{"compound": "diamond-cubic germanium", "system": "silicon-lithium pair (Si_Ge–Liᵢ), at the measured lattice, charge +1, atom: Ge with 3 Ge at 2.44 to 2.50 Å, 1 Si at 2.45 Å and 1 Li at 2.53 Å, 2.4 Å from the defect", "method": "DFT-r2SCAN", "Bader charge of Ge (ground state) [e]": -0.21, "change in the Bader charge of Ge (from the perfect crystal) [e]": -0.21}